DFT results

1. TlAlPAs (Pmm2): MS2 (remark: doubtful: it includes the strain energy of another functional's geometry) formation energy -0.20 eV/atom
2. RuNiNb2 (P4/mmm, no. 123), 1 + 1 superlattice: DFT-r2SCAN theoretical band-gap energy 0.00 eV